DFT results

Calculations on trigonal Al1 Nd1 Si2 (#164) ((0001) plane strained biaxially by +1.6%) with MACE-MPA-0 (machine-learned potential) yield a cell volume per atom of 21 Å³ per atom.
With rigid-ion Morse (force field), we obtain for tetragonal O10 Sr4 Zr3 (#139) a cell volume per atom of 15 Å³ per atom.
Calculations on orthorhombic Cr1 Nb5 (#65) ((001) plane strained biaxially by -2%) with r2SCAN yield a cell volume per atom of 17 Å³ per atom.
With GFN1-xTB (tight binding), we obtain for rhombohedral Cu6 Sn1 (#166) a cell volume per atom of 14 Å³ per atom.